Computed values

[r2SCAN+rVV10] B2H6 adsorbed on bare Ni(111), coverage 1.20 per nm², intact (remark: at best metastable, as a reacted form is lower in r2SCAN+rVV10): net Bader charge of the adsorbate = -0.23 e, work function change upon adsorption = -0.20 eV, absolute value of the Hirshfeld magnetic moment on the adsorbate = 0.04 μB